Computed values

Compound  System  Method  Remark  Result
a-InZnO (In:Zn = 1:3)  Zn atom (bonded to 5 O; 3.68 Å from the defect) at an O vacancy with one H 2.4 Å away (charge -1; as H on metal; the missing O was bonded to 1 In and 3 Zn; the metals nearest to the vacant site are In at 1.7 Å, Zn at 1.8 Å, Zn at 2.0 Å, Zn at 2.3 Å and In at 3.3 Å)  HSE06 on r²SCAN geometries  such values missed their lab check; a learned potential made the glass; it may ionize in a larger cell; metals trap two of the electrons, and in HSE06 such forms are almost never as stable as charge +1  quadrupole coupling C_Q of ⁶⁷Zn 11.7 MHz
a-GaZnO (Ga:Zn = 1:2)  Zn atom (bonded to 4 O; to 5 O without the defect; 2.28 Å from the defect) at an O vacancy (charge +2; the missing O was bonded to 1 Ga and 3 Zn; nearest metals Zn at 2.1 Å, Zn at 2.3 Å, Zn at 2.5 Å, Ga at 3.1 Å and Zn at 3.3 Å)  HSE06 on r²SCAN geometries  such values missed their lab check; a learned potential made the glass; includes a lasting rearrangement of the glass  quadrupole coupling C_Q of ⁶⁷Zn 18.4 MHz
amorphous In-Zn oxide (In:Zn = 1:2)  Zn atom (with a share of the trapped electrons; neighbours O at 2.01, 2.04 and 2.04 Å; nearest metal Zn at 2.45 Å; 1.74 Å from the defect) at an O vacancy holding one H (charge -1; as H on metal; the missing O was bonded to 4 Zn; nearest metals Zn at 1.7 Å, Zn at 1.7 Å, Zn at 1.9 Å, Zn at 2.3 Å and Zn at 3.2 Å)  r2SCAN  such values missed their lab check; a learned potential made the glass; it may ionize in a larger cell; metals trap two of the electrons, and in HSE06 such forms are almost never as stable as charge +1  quadrupole coupling C_Q of ⁶⁷Zn -11.8 MHz; field-gradient asymmetry η 0.39
a-GaZnO (Ga:Zn = 1:5)  Zn atom (bonded to 4 O at 1.94 to 2.04 Å), non-defective cell, melt-quench realization 4  LAK on r²SCAN geometries  such values missed their lab check; a learned potential made the glass  quadrupole coupling C_Q of ⁶⁷Zn 24.2 MHz
a-InZnO (In:Zn = 1:5)  Zn atom (bonded to 4 O; 3.76 Å from the defect) at an O vacancy holding two H (charge 0; as two H on metals; the missing O was bonded to 2 In and 2 Zn; nearest metals Zn at 2.1 Å, Zn at 2.1 Å, In at 2.2 Å, In at 2.8 Å and Zn at 3.2 Å)  HSE06 on r²SCAN geometries  such values missed their lab check; a learned potential made the glass  quadrupole coupling C_Q of ⁶⁷Zn 25.2 MHz
a-InZnO (In:Zn = 1:1)  Zn atom (bonded to 4 O; 3.84 Å from the defect) at an O vacancy with one H 3.6 Å away (charge -1; as H on metal; the missing O was bonded to 1 In and 3 Zn; the metals nearest to the vacant site are In at 2.0 Å, Zn at 2.1 Å, In at 2.4 Å, In at 2.6 Å and Zn at 3.1 Å)  LAK on r²SCAN geometries  such values missed their lab check; a learned potential made the glass; it may ionize in a larger cell; metals trap two of the electrons, and in HSE06 such forms are almost never as stable as charge +1  quadrupole coupling C_Q of ⁶⁷Zn 19.5 MHz
a-GaZnO (Ga:Zn = 1:1)  Zn atom (bonded to 4 O at 1.93 to 2.06 Å), non-defective cell, melt-quench realization 6  r²SCAN with semicore states  such values missed their lab check; a learned potential made the glass  quadrupole coupling C_Q of ⁶⁷Zn -17.4 MHz
a-InGaZnO (In:Ga:Zn = 2:1:3)  Zn atom (bonded to 4 O at 1.85 to 2.09 Å), non-defective cell, melt-quench realization 5  r²SCAN with semicore states  such values missed their lab check; a learned potential made the glass  quadrupole coupling C_Q of ⁶⁷Zn -31.9 MHz
a-InGaZnO (In:Ga:Zn = 4:1:1)  Zn atom (neighbours O at 1.93, 1.98, 2.00 and 2.40 Å; H at 1.69 Å; nearest metal Ga at 2.92 Å; 1.69 Å from the defect) at interstitial H (charge -1; as H on metal; nearest metals Zn at 1.7 Å, In at 1.8 Å, Ga at 2.8 Å, In at 3.3 Å and In at 3.4 Å)  HSE06 on r²SCAN geometries  such values missed their lab check; a learned potential made the glass; usually not the lowest form at this charge  quadrupole coupling C_Q of ⁶⁷Zn -22.1 MHz; field-gradient asymmetry η 0.44
a-InGaZnO (In:Ga:Zn = 1:3:6)  Zn atom (bonded to 4 O; 3.68 Å from the defect) (the higher in coupling of 2 such) at an O vacancy with one H 4.2 Å away (charge -1; as H on metal; the missing O was bonded to 1 Ga and 3 Zn; the metals nearest to the vacant site are Zn at 1.4 Å, Zn at 1.4 Å, Zn at 1.6 Å, Zn at 3.4 Å and Zn at 3.4 Å)  r2SCAN  such values missed their lab check; a learned potential made the glass; metals trap two of the electrons, and in HSE06 such forms are almost never as stable as charge +1  quadrupole coupling C_Q of ⁶⁷Zn 33.1 MHz; field-gradient asymmetry η 0.40
a-InGaZnO (In:Ga:Zn = 3:1:2)  Zn atom (bonded to 4 O; to 5 O without the defect; 3.70 Å from the defect) at an O vacancy with one H 3.3 Å away (charge -1; as H on metal; the missing O was bonded to 3 In and 1 Zn; the metals nearest to the vacant site are In at 1.7 Å, In at 2.1 Å, In at 2.5 Å, In at 2.7 Å and Zn at 3.7 Å)  HSE06 on r²SCAN geometries  such values missed their lab check; a learned potential made the glass; it may ionize in a larger cell; metals trap two of the electrons, and in HSE06 such forms are almost never as stable as charge +1  quadrupole coupling C_Q of ⁶⁷Zn -16.9 MHz
a-InGaZnO (In:Ga:Zn = 1:2:1)  Zn atom (bonded to 4 O and 1 H; to 4 O without the defect; 2.09 Å from the defect) at interstitial H (charge -1; as H on metal; nearest metals Ga at 1.6 Å, Zn at 2.1 Å, In at 2.8 Å, Zn at 3.0 Å and Zn at 3.2 Å)  LAK on r²SCAN geometries  such values missed their lab check; a learned potential made the glass; usually not the lowest form at this charge  quadrupole coupling C_Q of ⁶⁷Zn 18.6 MHz
a-InGaZnO (In:Ga:Zn = 5:1:6)  Zn atom (bonded to 4 O; 3.60 Å from the defect) at interstitial H (charge -1; as H on metal; nearest metals Zn at 1.7 Å, In at 1.9 Å, Zn at 2.2 Å, Zn at 3.3 Å and In at 3.5 Å)  HSE06 on r²SCAN geometries  such values missed their lab check; a learned potential made the glass; usually not the lowest form at this charge  quadrupole coupling C_Q of ⁶⁷Zn 26.5 MHz